DFT results

| formula | symmetry | theory | remark | direct-transition absorption onset at α = 1 × 10⁴ cm⁻¹ [eV] | calculated offset of the absorption onset above the band gap [eV] | direct-transition absorption onset at α = 10 × 10⁴ cm⁻¹ [eV] | α at 589 nm (direct transitions only) [per μm] | photovoltaic efficiency limit of a 0.5 μm film from direct optical transitions [%] |
|---|---|---|---|---|---|---|---|---|
| calcium plumbate | No. 55 | r²SCAN shifted to the HSE06 gap | - | 3.17 | 0.42 | 3.76 | 0.00 | 2.7 |
| Li5BSe4 | No. 59 | r²SCAN shifted to the HSE06 gap | - | 4.01 | 0.41 | 4.34 | 0.00 | 0.0 |
| Mn2CdTl3Cl9 | No. 164 | r²SCAN+U+rVV10 shifted to the HSE06 gap | - | 4.57 | 0.33 | 5.55 | 0.00 | 0.0 |
| U2PaCs3O9 | No. 164 | r²SCAN shifted to the HSE06 gap | - | 5.54 | 1.72 | 5.61 | 0.00 | 0.0 |
| C2H7AsO2 | No. 15 | r²SCAN+rVV10 shifted to the HSE06 gap | - | 6.57 | 0.04 | 7.53 | 0.00 | 0.0 |
| HfSrF6 | No. 67 | r²SCAN shifted to the HSE06 gap | - | 9.79 | 0.15 | 9.97 | 0.00 | 0.0 |
| TmPbRbBr6 | No. 149 | r²SCAN+rVV10 shifted to the HSE06 gap | 4f levels left out | 4.96 | 0.05 | 5.05 | 0.00 | 0.0 |
| Li3N2H3 | No. 6 | r²SCAN shifted to the HSE06 gap | - | 3.48 | 0.18 | 5.04 | 0.00 | 1.2 |